monoclinic PoTe3Se8 (C2) by r²SCAN+D3(BJ) => me* 0.15 m_e
rhombohedral BaRaSe2 (R-3m) by DFT-r2SCAN => me* 0.43 m_e
CdIn4P4S (R3m) by TASK => me* 0.13 m_e
orthorhombic Sb2SiO5 (Cmc2_1) by DFT-PBEsol => me* 0.40 m_e